DFT results

Within r²SCAN+rVV10, a free-standing (001) slab of tetragonal (P42/nmc) ZrO2 with 6 cation layers (Miller indices referred to a 3.6 × 3.6 × 5.2 Å cell, 1 H2O adsorbed per 26 Å² surface cell on each side) (remark: not checked against measurements; the film left that phase as it relaxed, and what it became depends on the search) is found to have an average bond length in cation layer 1 from the surface (averaged over both surfaces) of 2.119 Å, an average bond length in cation layer 2 from the surface (averaged over both surfaces) of 2.141 Å and an average bond length in cation layer 3 from the surface (averaged over both surfaces) of 2.146 Å.
Within r²SCAN+rVV10, a vacuum-separated HfO2 (111) slab containing 5 cation planes and constructed from the non-centrosymmetric orthorhombic structure (space group Pca2_1) (polar c axis, 45 Å² surface cell with 3 H2O adsorbed per face and 1 H⁺ moved from the P+ face to the P− face) (remark: not checked against measurements) is found to have an average bond distance in metal layer 1 counting from the positively polarised surface of 2.130 Å, an average bond distance in metal layer 2 counting from the positively polarised surface of 2.128 Å, an average bond distance in metal layer 3 counting from the positively polarised surface of 2.131 Å, an average bond distance in metal layer 4 counting from the positively polarised surface of 2.129 Å and an average bond distance in metal layer 5 counting from the positively polarised surface of 2.130 Å.
Within r²SCAN+rVV10, a free-standing (001) slab of tetragonal (P42/nmc) Hf0.5Zr0.5O2 with 8 cation layers (Miller indices referred to a 3.6 × 3.6 × 5.2 Å cell, alternating Hf and Zr planes, 2 O each replaced by 2 F per surface per 26 Å² cell) (remark: not checked against measurements; the film left that phase as it relaxed, and what it became depends on the search) is found to have an average bond length in cation layer 1 from the surface (averaged over both surfaces) of 2.149 Å, an average bond length in cation layer 2 from the surface (averaged over both surfaces) of 2.140 Å, an average bond length in cation layer 3 from the surface (averaged over both surfaces) of 2.160 Å and an average bond length in cation layer 4 from the surface (averaged over both surfaces) of 2.155 Å.
a free-standing (11-20) film of 8 cation layers cut from hexagonal (P-3m1) La2O3 (indexed on a 3.9 × 3.9 × 6.1 Å cell, bare) was studied in r²SCAN+rVV10 (remark: not checked against measurements), where its average bond length in cation layer 1 from the surface (averaged over both surfaces) equals 2.330 Å, its average bond length in cation layer 2 from the surface (averaged over both surfaces) equals 2.465 Å, its average bond length in cation layer 3 from the surface (averaged over both surfaces) equals 2.455 Å and its average bond length in cation layer 4 from the surface (averaged over both surfaces) equals 2.444 Å.
a freestanding (0001)-oriented film of wurtzite GaN (P63mc, 3 cation layers thick) ((2×2) surface cell, OH⁻ on the positive face and H⁺ on the negative face, 3 of each added per 35 Å²) was studied in r²SCAN+rVV10 (remark: not checked against measurements), where its average bond distance in metal layer 1 counting from the positively polarised surface equals 1.941 Å, its average bond distance in metal layer 2 counting from the positively polarised surface equals 1.951 Å and its average bond distance in metal layer 3 counting from the positively polarised surface equals 1.938 Å.
Within r²SCAN+rVV10, an unsupported 6-cation-layer slab model of the rutile (P42/mnm) TiO2 (100) surface (pristine surfaces, 2D lattice optimized, areas of the initial as-cut cell) (remark: not checked against measurements) is found to have an average bond length in cation layer 1 from the surface (averaged over both surfaces) of 1.880 Å, an average bond length in cation layer 2 from the surface (averaged over both surfaces) of 1.936 Å and an average bond length in cation layer 3 from the surface (averaged over both surfaces) of 1.947 Å.
a free-standing (100) film of 4 cation layers cut from α-PbO2-type (Pbcn) SnO2 (indexed on a 4.7 × 5.7 × 5.2 Å cell, bare) was studied in r²SCAN+rVV10 (remark: not checked against measurements), where its average bond length in cation layer 1 from the surface (averaged over both surfaces) equals 2.022 Å and its average bond length in cation layer 2 from the surface (averaged over both surfaces) equals 2.060 Å.
a free-standing (11-20) film of 6 cation layers cut from α (corundum, R-3c) Al2O3 (indexed on a 4.8 × 4.8 × 13.0 Å cell, with 2 HF taken up on each face per 36 Å² cell) was studied in r²SCAN+rVV10 (remark: not checked against measurements), where its average bond length in cation layer 1 from the surface (averaged over both surfaces) equals 1.861 Å, its average bond length in cation layer 2 from the surface (averaged over both surfaces) equals 1.897 Å and its average bond length in cation layer 3 from the surface (averaged over both surfaces) equals 1.899 Å.